{"formula": "gaseous CF3Br", "case": "name: bromotrifluoromethane", "xc": "ωB97M-V//ωB97X-D3(BJ)", "C 2p character of the excess-electron orbital in the relaxed anion [%]": 27, "C 2s character of the excess-electron orbital in the relaxed anion [%]": 24, "Br 4p character of the excess-electron orbital in the relaxed anion [%]": 21, "F 2p character of the excess-electron orbital in the relaxed anion [%]": 20, "proportion of the additional electron's orbital in the relaxed negative ion not described by the free atoms' occupied shells [%]": 7, "root-mean-square radius of the excess electron's orbital at the optimized anion geometry [Å]": 1.7}
{"formula": "gaseous C7F8", "case": "name: octafluorotoluene", "xc": "ωB97M-V//ωB97X-D3(BJ)", "C 2p character of the excess-electron orbital in the relaxed anion [%]": 70, "F 2p character of the excess-electron orbital in the relaxed anion [%]": 13, "C 2s character of the excess-electron orbital in the relaxed anion [%]": 9, "proportion of the additional electron's orbital in the relaxed negative ion not described by the free atoms' occupied shells [%]": 7, "root-mean-square radius of the excess electron's orbital at the optimized anion geometry [Å]": 2.1}
{"formula": "gaseous acac", "case": "name: the neutral radical of the acetylacetonato ligand", "xc": "ωB97M-V//ωB97X-D3(BJ)", "C 2p character of the excess-electron orbital in the relaxed anion [%]": 57, "O 2p character of the excess-electron orbital in the relaxed anion [%]": 40, "root-mean-square radius of the excess electron's orbital at the optimized anion geometry [Å]": 1.8}
{"formula": "gaseous AuCl(CNMe)", "case": "name: chloro(methyl isocyanide)gold", "xc": "ωB97M-V//ωB97X-D3(BJ)", "C 2p character of the excess-electron orbital in the relaxed anion [%]": 61, "N 2p character of the excess-electron orbital in the relaxed anion [%]": 11, "Au 6s character of the excess-electron orbital in the relaxed anion [%]": 8, "C 2s character of the excess-electron orbital in the relaxed anion [%]": 4, "Au 5d character of the excess-electron orbital in the relaxed anion [%]": 4, "root-mean-square radius of the excess electron's orbital at the optimized anion geometry [Å]": 2.0}
{"formula": "gaseous Rh(hfac)(cod)", "case": "name: (1,5-cyclooctadiene)(hexafluoroacetylacetonato)rhodium", "xc": "ωB97M-V//ωB97X-D3(BJ)", "C 2p character of the excess-electron orbital in the relaxed anion [%]": 60, "O 2p character of the excess-electron orbital in the relaxed anion [%]": 30, "F 2p character of the excess-electron orbital in the relaxed anion [%]": 4, "proportion of the additional electron's orbital in the relaxed negative ion not described by the free atoms' occupied shells [%]": 4, "root-mean-square radius of the excess electron's orbital at the optimized anion geometry [Å]": 2.0}
{"formula": "gaseous CFCl", "case": "name: chlorofluoromethylene", "xc": "ωB97M-V//ωB97X-D3(BJ)", "C 2p character of the excess-electron orbital in the relaxed anion [%]": 79, "F 2p character of the excess-electron orbital in the relaxed anion [%]": 10, "Cl 3p character of the excess-electron orbital in the relaxed anion [%]": 9, "root-mean-square radius of the excess electron's orbital at the optimized anion geometry [Å]": 1.4}
{"formula": "gaseous GaF3(CO)", "case": "name: carbonyltrifluorogallium", "xc": "ωB97M-V//ωB97X-D3(BJ)", "C 2p character of the excess-electron orbital in the relaxed anion [%]": 52, "O 2p character of the excess-electron orbital in the relaxed anion [%]": 26, "F 2p character of the excess-electron orbital in the relaxed anion [%]": 7, "Ga 4s character of the excess-electron orbital in the relaxed anion [%]": 6, "proportion of the additional electron's orbital in the relaxed negative ion not described by the free atoms' occupied shells [%]": 6, "root-mean-square radius of the excess electron's orbital at the optimized anion geometry [Å]": 1.6}
{"formula": "gaseous TaCl4(acac)", "case": "name: (acetylacetonato)tetrachlorotantalum", "xc": "ωB97M-V//ωB97X-D3(BJ)", "C 2p character of the excess-electron orbital in the relaxed anion [%]": 48, "Ta 5d character of the excess-electron orbital in the relaxed anion [%]": 28, "Cl 3p character of the excess-electron orbital in the relaxed anion [%]": 11, "O 2p character of the excess-electron orbital in the relaxed anion [%]": 6, "H 1s character of the excess-electron orbital in the relaxed anion [%]": 5, "root-mean-square radius of the excess electron's orbital at the optimized anion geometry [Å]": 2.3}